Calculated properties

| compound | space group | case | observed | method | remark | result |
|---|---|---|---|---|---|---|
| HgCd2S3 | Cc | - | - | DD-r2SCANH with spin-orbit coupling | - | calculated band gap 1.75 eV |
| ZnInAsTe | R3m | - | - | Boltzmann equation in r2SCAN+rVV10 | - | wave-like tunneling fraction of the lattice thermal conductivity at room temperature from the Boltzmann transport equation with r2SCAN 0.57 %; κL anisotropy (max/min) at room temperature from the r²SCAN phonon BTE 1.25; lowest directional κL at room temperature (r2SCAN, phonon BTE) 10.54 W/m-K; ⟨Γ/ω⟩ (phonon BTE, r2SCAN, 300 K) 1.57 %; mean κ_lat at room temperature obtained by solving the phonon Boltzmann equation with r2SCAN force constants 12.32 W/m-K |
| triclinic CuWO4 | P-1 | - | - | r2SCAN+U | without scattering by spins | κph,a (300 K, r2SCAN+U BTE) 5.44 W/m-K; r2SCAN+U phonon thermal conductivity in the b direction at room temperature from the Boltzmann transport equation 8.42 W/m-K; κL along c at room temperature (r2SCAN+U, phonon BTE) 4.73 W/m-K; phonon thermal conductivity κph in the direction where it is highest, from the Boltzmann equation with r2SCAN+U at room temperature 9.29 W/m-K; orientation-averaged κph at room temperature with all elements monoisotopic (Boltzmann transport, r2SCAN with a Hubbard U correction) 6.46 W/m-K |
| HfTeO5 | C2/c | - | - | BSE on r2SCAN | - | O K-edge XLD 4.61 Mb; redshift of the first oxygen K-edge peak from the conduction band onset by the Bethe-Salpeter equation 1.3 eV |
| K5Na3Ta5Nb3O24 | P1 | - | - | r2SCAN meta-GGA | - | shear modulus G 66 GPa; Young's modulus 174 GPa |
| TiNbB2 | Amm2 | - | - | r2SCAN meta-GGA | - | 300 K resistivity of 8-nm-wide square nanowires from r2SCAN, corrected for spin-orbit interaction where applicable 13.4 μΩ-cm; electron Drude lifetime τD at room temperature from r2SCAN, with spin–orbit correction if any 15.9 fs; phonon-limited resistivity at 77 K from the Ziman formula (r2SCAN, including any spin-orbit correction) 0.68 μΩ-cm; unscreened free-carrier plasma energy (r2SCAN meta-GGA, any SOC correction included) 4.77 eV; temperature coefficient of the phonon-limited resistivity at room temperature 0.483 % per K; ratio of worst-direction to best-direction resistivity in r2SCAN, after any SOC correction 3.31 |
| La2Sn2O7 | Fd-3m | - | - | HSEsol | - | average volume per atom 13.6 Å³ per atom |
| Pb2TeS | R-3m | temperature: 600, bands: hse06, doping: 20 | - | Boltzmann transport at a constant relaxation time (r2SCAN's bands fitted to HSE06's, with spin-orbit coupling) | - | p-type Seebeck coefficient S (CRTA, p = 10²⁰ cm⁻³, T = 600 K) 147 μV/K; inertial (conductivity) effective mass at 600 K with 10²⁰ holes/cm³ 0.21 mₑ; p-type Fermi surface complexity factor Nv*K* at 10²⁰ cm⁻³ and 600 K 5.3; p-type PF_max (600 K, τ = 10 fs) 69.1 μW/(cm K²); maximum p-type power factor along the best axis at 600 K (τ = 10 fs) 71.3 μW/(cm K²); p-type power factor anisotropy at 600 K (best-axis peak over worst-axis value at the same doping) 1.1 |
| Sc2Co3Si5 | C2/c | double counting: fixed, kelvin: 600, wavelength: 555 | - | r2SCAN+DMFT at 600 K with a fixed double counting, paramagnetic, from the conductivity under 0.5 eV | - | ħω_p (DMFT, σ(ω) integrated from 0 to 0.5 eV) 3.30 eV |
| Sr2CuSb2O8 | C2/m | - | - | r2SCAN+U | without scattering by spins | κph,a (300 K, r2SCAN+U BTE) 6.13 W/m-K; r2SCAN+U phonon thermal conductivity in the b direction at room temperature from the Boltzmann transport equation 10.16 W/m-K; κL along c at room temperature (r2SCAN+U, phonon BTE) 7.79 W/m-K; phonon thermal conductivity κph in the direction where it is highest, from the Boltzmann equation with r2SCAN+U at room temperature 10.16 W/m-K; orientation-averaged κph at room temperature with all elements monoisotopic (Boltzmann transport, r2SCAN with a Hubbard U correction) 8.29 W/m-K |
| CaNi3Al2 | P6/mmm | - | - | r2SCAN meta-GGA | - | incompressibility 116 GPa |
| Tb6RhCd5 | Immm | (013) surface | - | r2SCAN meta-GGA | - | work function Φ 3.10 eV |
| Ti4Co25 | I-43m | (110) surface | - | r2SCAN meta-GGA | - | work function Φ 4.39 eV |
| Sc5Ni2Bi | I4/mcm | - | - | r2SCAN meta-GGA | - | incompressibility 56 GPa |
| GaSi2As | I-42d | - | - | r2SCAN+rVV10 | - | incompressibility 79 GPa |
| Gd6TeO12 | R-3 | - | - | r2SCAN meta-GGA | - | mass density 7.78 g/cc; decomposition energy (negative if stable) -42 meV atom⁻¹; cohesion energy 6.47 eV/atom |
| SmNi4As2 | P42/mnm | (211) surface, no spin | - | r2SCAN meta-GGA | - | work function Φ 4.09 eV |
| hexagonal Ga2S3 | P61 | - | Ga2S3 (Cc): band gap = 3.2 eV; Ga2S3 (monoclinic, Cc): density = 3.7 g/cm³ (298 K) | r2SCANh | - | calculated Eg^dir 2.98 eV; calculated band gap including spin-orbit coupling 2.97 eV; mass density 3.57 g/cc; decomposition energy (negative if stable) -33 meV atom⁻¹ |
| MgGeO3 | R3c | - | MgGeO3 (ilmenite, R-3): density = 4.97 g/cm³ | r2SCAN meta-GGA | - | mass density 5.09 g/cc; cohesion energy 5.09 eV/atom |
| TaMo8 | I4/mmm | - | - | r2SCAN meta-GGA | - | average volume per atom 15.9 Å³ per atom |
| Bi3Mo2SbO12 | P1 | - | - | derived from AMSET without the carriers' screening of phonons (r2SCAN's bands fitted to HSE06's, with spin-orbit coupling), and from the phonons' Boltzmann equation (r2SCAN) | - | n-type zT_max at 900 K with κ_lat extrapolated from 300 K 0.171 |
| kochkarite (PbBi4Te7) | P-3m1 | - | band gap = 0.2 eV | HSE06+D3 | - | calculated band gap 0.68 eV |
| pyrite-type PdSb2 | - | (100) surface | - | r2SCAN meta-GGA | - | work function Φ 4.57 eV |
| HgZn4Se5 | R3m | - | - | r2SCAN+rVV10 | - | mass density 6.02 g/cc; decomposition energy (negative if stable) 24 meV atom⁻¹; cohesion energy 2.79 eV/atom |